| formula | space group | system | functional | remark | result |
|---|---|---|---|---|---|
| tetragonal Hf6TiMnPd4 | #107 | - | mBEEF | not the ground state; doubtful | density of states within about 0.4 eV of the Fermi level 0.695 states/eV per atom; spin polarisation near the Fermi level 2.23 %; largest spin moment on one atom 3.773 μB |
| orthorhombic Ni3Ag5 | #65 | no spin | r²SCAN | doubtful | density of states within about 0.4 eV of the Fermi level 1.193 states/eV per atom |
| Au2ZnIn3 | Pn-3m | - | optB88-vdW | - | density of states within about 0.4 eV of the Fermi level 0.366 states/eV per atom |
| trigonal NbW3Se7Te | #156 | - | HSE06+D3(BJ) | - | density of states within about 0.4 eV of the Fermi level 0.197 states/eV per atom |
| trigonal Ti6PdSn | #147 | - | BEEF-vdW | - | density of states within about 0.4 eV of the Fermi level 1.236 states/eV per atom |
| monoclinic Ba3Cu6SiGe2 | #12 | +1.5% biaxial strain in the (001) plane | r²SCAN | - | density of states within about 0.4 eV of the Fermi level 0.374 states/eV per atom; mean in-plane stress, positive in tension 2.629 GPa |
| orthorhombic TiRuAl | #38 | +3% uniaxial strain along [001] | r²SCAN | - | density of states within about 0.4 eV of the Fermi level 0.922 states/eV per atom; energy relative to the unstrained cell 7.552 meV/atom; uniaxial stress, positive in tension 5.421 GPa |
| tetragonal IrGa4Al | #140 | -3.6% biaxial strain in the (001) plane, other dimensions held | HSE | - | density of states within about 0.4 eV of the Fermi level 0.303 states/eV per atom; energy relative to the unstrained cell 34.00 meV/atom; mean in-plane stress, positive in tension -9.769 GPa |
| trigonal WV3S2Se6 | #156 | - | MGGAC | - | density of states within about 0.4 eV of the Fermi level 0.210 states/eV per atom; spin polarisation near the Fermi level 6.04 %; largest spin moment on one atom 1.149 μB |
| Magnéli phase V9O17 | - | +0.75% biaxial strain in the (001) plane | LDA | doubtful: the cells may differ in a second way, such as a distortion that only some of them made, so their differences needn't come from the stated change | density of states within about 0.4 eV of the Fermi level 0.591 states/eV per atom; largest spin moment on one atom 1.309 μB |
| tetragonal trivanadium silicide (V3Si) | #121 | - | r²SCAN | - | density of states within about 0.4 eV of the Fermi level 0.826 states/eV per atom |
| rhombohedral Cr2TaNbC4 | #160 | R3m order with 30% unlike pairs | r²SCAN | - | density of states within about 0.4 eV of the Fermi level 0.352 states/eV per atom; spin polarisation near the Fermi level 31.77 %; largest spin moment on one atom 2.274 μB; energy relative to the R-3m order with 40% unlike pairs 15.20 meV/atom |